First-principles data

According to HSE, K_Ce in ceria (cerium dioxide) has a dNN(K–O) at q = +1 of 2.60 Å, a K off-site displacement, q = +1 of 0.18 Å, a dNN(K–O) at q = -1 of 2.56 Å, a K off-site displacement, q = -1 of 0.09 Å, a dNN(K–O) at q = -3 of 2.58 Å and a K off-site displacement, q = -3 of 0.00 Å.

At the RPBE//r²SCAN+rVV10 level, the reaction Zr(CO)* + 4 F* → Zr vacancy + ZrF4(CO)(g) at a top Zr atom (originally bonded to 6 F; already out on the surface, 6.4 Å from its lattice site) on fluorinated monoclinic ZrO2(-111), with 18.0 F per nm² (in a rebuilt form of the surface, 1.33 nm² cell) (remark: not checked against measurements; a state may be metastable; the surface has many rebuilt forms, and lower ones may exist; the surface is metastable, as it has a lower form) shows an E_des(etch product) of 0.46 eV.

At the r²SCAN on HSE06 geometries level, Mg on B's site next to Si on B's site in h-BN in P63/mmc (at the measured lattice, charge +1, spin 1/2, about C1 symmetry, nucleus: Mg with 4 N at 1.92 to 2.19 Å, part of the defect, 2.0 Å from the atom with the most spin) (remark: the isotropic part lacks core polarization) shows an isotropic part of the ²⁵Mg hyperfine tensor of 6.27 MHz and an anisotropic ²⁵Mg hyperfine coupling constant b (A∥ = a + 2b) of -0.72 MHz.

At the binary-encounter-Bethe (BEB) theory on G0W0 levels//ωB97X-D3(BJ) level, gaseous MoO2(Me-amd)2 (name: bis(N,N'-dimethylacetamidinato)dioxomolybdenum) (remark: not checked against measurements) shows a total electron-impact ionization cross section Q_ion(10 eV) of 0.727 Å², a total electron-impact ionization cross section Q_ion(12 eV) of 2.28 Å², a total electron-impact ionization cross section Q_ion(15 eV) of 5.98 Å², a total electron-impact ionization cross section Q_ion(20 eV) of 14.5 Å², a total electron-impact ionization cross section Q_ion(30 eV) of 26.8 Å² and a total electron-impact ionization cross section Q_ion(50 eV) of 37.4 Å².

According to r²SCAN+rVV10, a C atom (bonded to H and 2 C, and to Mo of the surface) of intact adsorbed HfCp(NMe2)3 on bare Mo(110) surface (coverage 0.89 per nm²) (remark: partly dissociated, with a bond stretched by over 18%) has a C-H bond distance of 1.09 Å, a d_min(C–C) of 1.49 Å, a longest C–C bond length of 1.51 Å, a C–Mo bond length to the surface of 2.29 Å and a height relative to the topmost heavy atom of the surface before adsorption of 2.1 Å.

According to HSE, H at an interstitial site in amorphous In-Si oxide (In:Si = 5:1 at. ratio) (mean over sites) (remark: a learned potential made the glass; not checked against measurements) has an Ea,min (single proton hop to another O, q = +1) of 0.70 eV.

At the DD-PBE0 + transition-state theory with r²SCAN prefactors level, an interstitial H2 molecule in a-InGaO with In:Ga = 1:2 (mean over sites beside voids) (remark: a learned potential made the glass; not checked against measurements) shows a log10 rate of the lowest-barrier H2 diffusion hop, in s⁻¹, charge state 0, T = 100 °C of -0.2, a log10 rate of the lowest-barrier H2 diffusion hop, in s⁻¹, charge state 0, T = 250 °C of 3.3 and a log10 rate of the lowest-barrier H2 diffusion hop, in s⁻¹, charge state 0, T = 400 °C of 5.3.

At the r²SCAN+rVV10 level, the reaction SiMe3(NMe2) → SiMe3* + NMe2* (dissociative adsorption) on pristine Ti(0001) surface (1.19 nm² cell) (remark: not checked against measurements; r2SCAN+rVV10's magnetism here may be an artefact) shows an E(product) − E(separated reactants) of -1.83 eV and an energy of reaction from isolated reactants to product, at the best site identified of -1.92 eV.

At the PBEsol ΔSCF on r²SCAN+rVV10 geometries level, a surface Zn atom (bonded to 4 O; 1.3 Å below the adsorbate-free surface's top heavy atom; one of 2 alike) beside the adsorbed product of the step O-H* + InCp → O-In* + CpH on hydroxyl-terminated wurtzite ZnO(0001) with bridging OH at a surface density of 5.6 nm⁻² (coverage 0.92 per nm²) (remark: its lab check passed, but had no case like this; the slab has an unscreened polarization field; the slab's own field lowers the top's lines by roughly 0.2 eV against the substrate's; its calibration, in a metal, may not carry over; the product may have lower forms) shows a Zn 2p3/2 binding energy (referenced to the vacuum level of the adsorbate-free surface, calibrated to one measured line) of 1024.41 eV.

According to r²SCAN+rVV10, the band of the O-H stretch of OH bonded to Hf and Ru (one mode per cell) at the reacting site after the step O-H* + Ru(EtCp)(dmpd) → O-Ru(EtCp)* + Hdmpd (dmpd = 2,4-dimethylpentadienyl) on hydroxylated monoclinic HfO2(-111), with 2.3 terminal OH and 2.3 bridging OH per nm² (1.3 nm² cell) (remark: not checked against measurements; the product may have lower forms) has an infrared band strength per cell for out-of-plane polarisation of 2.9 km/mol.

At the r²SCAN with HSE06 band edges level, Ir_Ge in zinc-blende Ge0.5Si0.5 in F-43m (remark: unreliable, as a larger cell changes the relaxation energy greatly) shows an E_rel (e⁻ capture at q = +1) of 0.20 eV.

According to r²SCAN on HSE06 geometries, Zr_Al in wurtzite aluminum nitride in P63mc (charge -1, spin 1, about C3v symmetry, nucleus: Al with 4 N at 1.89 to 1.92 Å, 4.58 Å from the atom with the most spin) (remark: the isotropic part lacks core polarization) has an a_iso(²⁷Al) of -1.97 MHz and an axial part b of the aluminum-27 hyperfine interaction (A∥ = A_iso + 2b) of -0.17 MHz.

According to HSE06 at r²SCAN's lattice, the B_Si-Sc_Si associate in 4H-silicon carbide in P63mc (4H polytype, charge 0, C1 symmetry, local vibrational mode: the 2nd highest of 3, mostly of atoms other than the defect's B, in a phonon gap) (remark: its lab check passed, but had no case like this) has a wave number within the harmonic approximation of 688 1/cm.

At the r²SCAN level, an O atom (bonded to 3 In and 1 Ga at 1.87 to 2.54 Å) in amorphous InGaZnO_x (In/Ga/Zn molar ratio 4/1/1) (defect-free, quenched sample 7) (remark: such values missed their lab check; a learned potential made the glass) shows a ¹⁷O quadrupole coupling C_Q (eQV_zz/h) of -2.70 MHz and a ηQ of 0.70.

At the PBEsol ΔSCF on HSE06+D3(BJ) geometries level, a Se atom (bonded to 1 O at 1.72 Å and 3 W at 2.49 to 2.54 Å; 1.7 Å from the defect's centre; 1.4 Å into the monolayer WSe2 from the interface) at an O dangling bond (backed by one Hf) (charge +1; 0.3 Å into the amorphous HfO2 from the interface) in a stack of a-HfO2-coated WSe2 monolayer (remark: atoms' shifts narrowly missed their lab check; one small model of the interface; includes a wider rearrangement of the stack; atoms move off their sites) shows a ΔEB(Se 3d) relative to the same atom in the defect-free system of 1.96 eV, a Se 3d initial-state shift referenced to the same atom without the defect of 2.07 eV and a Se 3d chemical shift due to final-state effects, relative to the same atom in the defect-free system of -0.11 eV.

According to r²SCAN, an H atom (of a hydroxyl; nearest O at 0.981 and 2.99 Å; its O has In at 2.16 Å (which has 5 O), In at 2.22 Å (5 O), Zn at 2.33 Å (5 O); H at 1.68 Å) at two interstitial H from a split H2 (charge 0; as one H on metal and a hydroxyl; the metals nearest to either H are Zn at 1.6 Å, In at 2.7 Å, In at 2.8 Å, Zn at 2.8 Å and In at 3.1 Å) in amorphous InGaZnO_x (In/Ga/Zn molar ratio 2/1/2) (remark: such values missed their lab check, which had only other elements; a learned potential made the glass) has a nuclear quadrupole coupling constant C_Q of ²H of 0.255 MHz and a ηQ of 0.04.

According to rev-vdW-DF2//r²SCAN+rVV10, the reaction Cl* + H* → HCl(g) (recombinative desorption) at an adatom and the nearest rest atom (N-H and In-Cl) on InN(0001)-(2×2) with N_ad atoms on an otherwise H-covered surface (1.30 nm² cell) (remark: r2SCAN+rVV10 missed its lab check on barriers; a structure isn't fully relaxed; no saddle was found) has an activation energy Ea of 3.86 eV.

At the r²SCAN level, the 13 non-hydroxyl O atoms (those within 4 Å of the defect) at interstitial H (charge -1; as a hydroxyl; nearest metals Ga at 2.5 Å, Ga at 2.5 Å, Ga at 2.7 Å, Ga at 3.2 Å and Ga at 3.2 Å) in Ga2O3 in the amorphous state (remark: not checked against measurements; a learned potential made the glass; metals trap two of the electrons; without the cell's charged background, about 0.2 eV higher per unit of positive charge) shows a site-averaged initial-state O 1s CLBE shift relative to the same sites without the defect of -0.11 eV.

At the HSE level, an O vacancy with 2 N in place of 2 O beside it near the interface of amorphous ZrO2 on amorphous Al2O3 (0.1 Å into the amorphous Al2O3 from interface 1) (remark: one site in one model; shallow levels aren't counted; involves a charge at which two N have bonded as N2 or its anion; a nearby site is lower; a lower state of another sort isn't counted; the defect moves or rebonds away from this site; includes a wider rearrangement of the stack) shows a lowest-formation-energy charge state with the Fermi level at the valence band edge of amorphous ZrO2 of 6 e and a stable defect charge for the Fermi level at the bottom of the conduction band of amorphous ZrO2 of -2 e.

According to r²SCAN, AlSb (F-43m) with C replacing 1.56% of the Sb atoms (2.7×10²⁰ cm⁻³) (periodic array of neutral dopants, at the undoped r2SCAN+rVV10 lattice, no spin-orbit coupling) (remark: the same calculation in HSE06 missed its lab check) has a calculated energy gap change of the dopant-free host with an equal number of holes in a homogeneous neutralizing background of 0.009 eV, an optical effective mass of the undoped host with the same number of holes in a jellium background of 0.401 m_e and a bare plasma frequency ωp of the pristine host at equal hole density in a uniform neutralising background of 0.959 eV.

According to LAK on r²SCAN geometries, an O atom (bonded to 4 Zn; 3.37 Å from the defect) at interstitial H (charge -1; as H on metal; nearest metals Zn at 1.6 Å, Zn at 1.7 Å, In at 3.1 Å, In at 3.4 Å and Zn at 3.4 Å) in amorphous InGaZnO_x (In/Ga/Zn molar ratio 5/1/6) (remark: such values missed their lab check; a learned potential made the glass; usually not the lowest form at this charge; includes a lasting rearrangement of the glass) has a ¹⁷O quadrupole coupling C_Q (eQV_zz/h) of 2.76 MHz.

At the HSE level, the Hf_Al-v_Al associate in theta-aluminum oxide (charge -1, spin 1/2, on the Al site with 4 O at a mean 1.77 Å and the Al site with 6 O at a mean 1.93 Å, about Cs symmetry, nucleus: Al with 6 O at 1.84 to 2.05 Å, 1.89 Å from the atom with the most spin, mean of 2 alike) shows a ²⁷Al quadrupolar coupling constant of 3.65 MHz, a quadrupolar asymmetry parameter ηQ of 0.36, a spin-up minus spin-down electron count in the atom's Voronoi cell of -0.005 electrons, a s-projected spin magnetization within the atom's PAW sphere of -0.003 electrons, a local p-channel spin population (PAW-sphere projection) of -0.005 electrons and an integrated d spin density inside the atomic PAW sphere of -0.001 electrons.

At the HSE06 on r²SCAN+rVV10 geometries level, cation–anion codoped Pca2₁ ZrO2 (Sc on 3.12% of cation sites, Cl on 1.56% of anion sites) (stress-free, one quasi-random Zr31ScO63Cl cell, uniform polarization reversal through the tetragonal structure) (remark: not checked against measurements) shows an activation barrier for ferroelectric switching of 51.1 meV per formula unit.

At the r²SCAN level, an O atom (bonded to 2 In and 1 Zn at 1.85 to 2.16 Å) in amorphous In-Ga-Zn oxide (In:Ga:Zn = 2:3:1) (defect-free, quenched sample 6) (remark: such values missed their lab check; a learned potential made the glass) shows a ¹⁷O quadrupole coupling C_Q (eQV_zz/h) of 5.15 MHz and a ηQ of 0.85.